Simulation summary

## ferroelectric orthorhombic HfO2 (100)/tetragonal CaMoO4 (001) junction
r2SCAN+rVV10 with HSE06 band edges results
valence offset (film less substrate): 0.373 eV
conduction offset (film less substrate): 1.59 eV

## fluorite ThO2 (110)/cubic BaSnO3 (110) junction
r2SCAN+rVV10 with HSE06 band edges results
valence offset (film less substrate): 0.282 eV
conduction offset (film less substrate): 3.73 eV

## trigonal BaMg2As2 (10-11)/tetragonal CuInSe2 (101) junction
r2SCAN+rVV10 with HSE06 band edges results
valence offset (film less substrate): 0.783 eV
conduction offset (film less substrate): 1.62 eV

## cubic Rb2Se (110)/cubic GaAs (110) junction
r2SCAN+rVV10 with HSE06 band edges results
valence offset (film less substrate): -1.61 eV
conduction offset (film less substrate): -0.285 eV

## rock-salt LiI (100)/zinc-blende ZnTe (100) junction
r2SCAN+rVV10 with HSE06 band edges results
valence offset (film less substrate): -1.67 eV
conduction offset (film less substrate): 1.26 eV

## F-43m BAs(110) on Fm-3m PbSe(100)
r2SCAN+rVV10 with HSE06 band edges results
valence offset (film less substrate): -0.336 eV
conduction offset (film less substrate): 1.11 eV

## orthorhombic Ag2O3 (010)/cubic GaSb (110) junction
r2SCAN+rVV10 with HSE06 band edges results
valence offset (film less substrate): -1.33 eV
conduction offset (film less substrate): -0.241 eV

## monoclinic Bi2Se3O10 (100)/rhombohedral NaInSe2 (01-12) junction
r2SCAN+rVV10 with HSE06 band edges results
valence offset (film less substrate): -2.25 eV
conduction offset (film less substrate): 0.658 eV

## orthorhombic Li2PdO2 (011)/4H SiC (10-10) junction
r2SCAN+rVV10 with HSE06 band edges results
valence offset (film less substrate): -1.09 eV
conduction offset (film less substrate): -0.986 eV

## P63/mmc BN(0001) on R-3 ZnPtF6(12-32)
r2SCAN+rVV10 with HSE06 band edges results
valence offset (film less substrate): 3.34 eV
conduction offset (film less substrate): 4.59 eV

## half-Heusler ZrCoBi (100)/cubic Si (100) junction, fit 2
r2SCAN+rVV10 with HSE06 band edges results
valence offset (film less substrate): -0.164 eV
conduction offset (film less substrate): 0.0154 eV

## rhombohedral TlBiS2 (0001)/trigonal ZrS2 (0001) junction
r2SCAN+rVV10 with HSE06 band edges results
valence offset (film less substrate): 1.65 eV
conduction offset (film less substrate): 0.375 eV